- Cu3MnSe2S2 (space group Cmm2): r2SCAN meta-GGA distance to the next valence band of its spin 0.09 eV
- CsSrRuCl6 (space group P312): r2SCAN+rVV10 distance to the next valence band of its spin 0.01 eV
- CuCr2PaO8 (space group I-4m2): r2SCAN+U distance to the next valence band of its spin 0.03 eV
- C7H13FeNO9 (space group P-1): r2SCAN+U+rVV10 distance to the next valence band of its spin 1.00 eV, distance to the valence top of the other spin 0.20 eV